Simulation summary

| crystal | space group | theory | result |
|---|---|---|---|
| Ga$_7$Zr$_3$ | C2/m, No. 12 | r2SCAN | mean interband ε2 from 800 to 2500 nm 38 |
| Ti$_5$B$_2$P | I4/mcm, No. 140 | r2SCAN | states at the Fermi level per eV per atom of its element (Ti 3d) 0.94; states at the Fermi level per eV per atom of its element (B 2p) 0.11; states at the Fermi level per eV per atom of its element (P 3p) 0.050 |
| BiLuSr$_2$O$_6$ | P2$_1$/c, No. 14 | r²SCAN+SOC | valence spin splitting 0.00 meV; valence spin splitting coefficient α 0.00 eV Å; conduction spin splitting 0.00 meV; conduction spin splitting coefficient α 0.00 eV Å |
| Pa$_4$MgO$_{10}$ | I4/m, No. 87 | r2SCAN | field gradient Vzz (Mg) 0.02 ×10²¹ V/m² |